Computed values

Ta$_3$V$_3$N$_4$ in P4mm was studied in DFT-PBEsol (remark: without LO-TO splitting), where its maximum zone-center phonon frequency (no LO-TO splitting) equals 686 cm^-1.